Simulation summary

| Compound | Symmetry | Case | Method | Computed band gap [eV] | experiment |
|---|---|---|---|---|---|
| hexagonal GeSb4Te7 | - | strained +6.75% in shear between [11-20] and [1-100] | r²SCAN+rVV10 | 0.00 | GeSb4Te7 (amorphous): optical gap 0.5 eV (film, optical transmission) |
| GaTi4SiC2 | P-6m2, no. 187 | - | HISS | 0.00 | - |
| BaYCu2Pb2 | P-3m1 | - | DFT (r2SCAN) | 0.00 | - |
| CsRbNaAs | P63mc | at 2 GPa | DD-r²SCANH | 1.44 | - |
| γ-TiAl | P4/mmm | +1% uniaxial strain along [001], other dimensions held | SCAN+rVV10 | 0.00 | unstrained TiAl (phase not stated): band gap 0 eV (metallic, no gap) |
| Sr2ZrPt3Sb4 | P-4m2 | +2.4% biaxial strain in the (001) plane | TM | 0.00 | - |
| MnB4 | Pnnm, no. 58 | ε_biax = +1% in the (100) plane | PBEsol+DMFT | 0.00 | - |
| Pb4STe3 | R-3m, no. 166 | - | WC | 0.47 | - |